a-In-Zn-O (cation ratio In:Zn = 1:3), O atom (bonded to 3 In and 1 Zn; 3.58 Å from the defect) at an O vacancy holding two H (charge 0; as two H on metals; the missing O was bonded to 1 In and 3 Zn; nearest metals In at 2.0 Å, Zn at 2.1 Å, Zn at 2.1 Å, Zn at 2.3 Å and In at 3.3 Å) by DFT-r2SCAN (remark: such values missed their lab check; a learned potential made the glass) -> ¹⁷O C_Q 3.92 MHz, quadrupolar asymmetry parameter ηQ 0.35
amorphous oxide with a metal composition of In:Ga:Zn = 5:1:6, O atom (bonded to 3 In and 1 Zn; 2.64 Å from the defect) at interstitial H (charge +1; as a hydroxyl; nearest metals Zn at 2.4 Å, Ga at 2.6 Å, Zn at 2.6 Å, Zn at 2.7 Å and In at 2.8 Å) by LAK on r2SCAN geometries (remark: such values missed their lab check; a learned potential made the glass) -> ¹⁷O C_Q 3.85 MHz
amorphous oxide with a metal composition of In:Ga:Zn = 1:4:1, O atom (bonded to 2 Ga and 1 Zn at 1.82 to 1.93 Å), undefected host, quenched structure no. 6 by DFT-r2SCAN (remark: such values missed their lab check; a learned potential made the glass) -> ¹⁷O C_Q 5.97 MHz, quadrupolar asymmetry parameter ηQ 0.79
a-In-Ga-O (cation ratio In:Ga = 3:1), O atom (bonded to 3 In and 1 Ga at 1.87 to 2.46 Å), undefected host, quenched structure no. 7 by HSE06 on r2SCAN geometries (remark: such values missed their lab check; a learned potential made the glass; the sign means little, as η is near 1) -> ¹⁷O C_Q -2.64 MHz
amorphous oxide with a metal composition of In:Ga:Zn = 3:1:1, O atom (bonded to 4 In; 2.65 Å from the defect) at interstitial H (charge -1; as H on metal; nearest metals In at 1.8 Å, In at 2.2 Å, In at 2.8 Å, Ga at 3.6 Å and In at 3.6 Å) by LAK on r2SCAN geometries (remark: such values missed their lab check; a learned potential made the glass; the structure isn't a minimum in HSE06; usually not the lowest form at this charge; includes a lasting rearrangement of the glass) -> ¹⁷O C_Q -1.22 MHz
amorphous phase of InGaZnO4 (270 K/ps quench), O atom (bonded to 2 In and 1 Zn; 2.78 Å from the defect) at two interstitial H from a split H2 (charge 0; as one H on metal and a hydroxyl; the metals nearest to either H are Zn at 1.7 Å, In at 2.1 Å, Zn at 2.5 Å, Zn at 2.5 Å and In at 2.7 Å) by HSE06 on r2SCAN geometries (remark: such values missed their lab check; a learned potential made the glass) -> ¹⁷O C_Q 4.98 MHz
a-In-Zn-O (cation ratio In:Zn = 5:1), O atom (bonded to 1 In and 3 Zn; to 2 In and 2 Zn without the defect; 2.79 Å from the defect) at an O vacancy holding two H (charge 0; as two H on metals; the missing O was bonded to 3 In; nearest metals In at 2.0 Å, In at 2.1 Å, In at 2.2 Å, In at 3.3 Å and Zn at 3.3 Å) by LAK on r2SCAN geometries (remark: such values missed their lab check; a learned potential made the glass) -> ¹⁷O C_Q -1.91 MHz
a-Ga-Zn-O (cation ratio Ga:Zn = 1:2), O atom (bonded to 1 Ga and 3 Zn at 1.85 to 2.10 Å) (the 2nd highest in coupling of 3 such), undefected host, quenched structure no. 7 by HSE06 on r2SCAN geometries (remark: such values missed their lab check; a learned potential made the glass; the sign means little, as η is near 1) -> ¹⁷O C_Q -2.19 MHz
a-In-Ga-O (cation ratio In:Ga = 2:1), O atom (bonded to 4 In; 3.41 Å from the defect) at an O vacancy (charge 0; the missing O was bonded to 2 In and 1 Ga; nearest metals Ga at 1.6 Å, In at 1.9 Å, In at 2.6 Å, Ga at 3.1 Å and In at 3.6 Å) by LAK on r2SCAN geometries (remark: such values missed their lab check; a learned potential made the glass) -> ¹⁷O C_Q 1.40 MHz
a-Ga-Zn-O (cation ratio Ga:Zn = 5:1), O atom (neighbours Ga at 1.83 Å (which has 4 O), Ga at 1.92 Å (4 O), Ga at 1.96 Å (5 O), Zn at 2.39 Å (5 O); 3.71 Å from the defect) at an O vacancy (charge +2; the missing O was bonded to 3 Ga; nearest metals Ga at 1.9 Å, Ga at 2.6 Å, Ga at 2.8 Å, Ga at 3.0 Å and Ga at 3.0 Å) by LAK on r2SCAN geometries (remark: such values missed their lab check; a learned potential made the glass; includes a lasting rearrangement of the glass; the sign means little, as η is near 1) -> ¹⁷O C_Q -3.13 MHz, quadrupolar asymmetry parameter ηQ 0.98
a-In-Ga-O (cation ratio In:Ga = 1:2), O atom (bonded to 3 In at 2.04 to 2.16 Å), undefected host, quenched structure no. 4 by DFT-r2SCAN (remark: such values missed their lab check; a learned potential made the glass) -> ¹⁷O C_Q 5.00 MHz, quadrupolar asymmetry parameter ηQ 0.77
amorphous In-Ga-Zn oxide (In:Ga:Zn = 2:3:1), O atom (bonded to 1 In and 3 Ga at 1.88 to 2.30 Å), defect-free, quenched sample 3 by DFT-r2SCAN (remark: such values missed their lab check; a learned potential made the glass) -> ¹⁷O C_Q 3.01 MHz, quadrupolar asymmetry parameter ηQ 0.41